| Formula | Space group | System | Functional | Remark | Result | expt. |
|---|---|---|---|---|---|---|
| SnMo2ReS8 | P3m1 | - | rev-vdW-DF2 | doubtful: it includes the strain energy of another functional's geometry | ΔE_f -0.6 eV per atom | - |
| Zr3W3Al2C4 | P-3m1 | - | PBE | without LO-TO splitting | highest phonon wavenumber at q = 0 (without LO–TO splitting) 642 cm⁻¹ | - |
| GeSi3C3Sn | P3m1 | -1.6% uniaxial strain along [11-20] | GFN1-xTB (tight binding) | - | average volume per atom 14 Å³ per atom | - |
| YGa3O6 | R3 | - | PBE | - | CBM effective mass 0.28 m0 | - |
| PbSi3C4 | Amm2 | Imm2 order | PBE+D3(BJ) | doubtful: it includes the strain energy of another functional's geometry | relative energy E_rel (reference: Amm2 ordering) -0.006 meV atom⁻¹ | - |
| SrCo2O3 | Cmmm | no spin | SCAN | - | density of states within about 0.4 eV of the Fermi energy 0.736 states/eV per atom | - |
| Pb4Cd4S7Se | Cm | +2.4% uniaxial strain along [001], other dimensions held | PBEsol | - | strain energy per atom 1.223 meV atom⁻¹; longitudinal stress in uniaxial tension (+) or compression (−) 0.707 GPa | - |
| CdS | P6_3/mmc | +2% uniaxial strain along [11-20], other dimensions held | PBEsol+D3(BJ) | - | calculated smallest direct gap 0.539 eV | unstrained CdS (wurtzite, P63mc): band gap = 2.42 eV (at Γ) |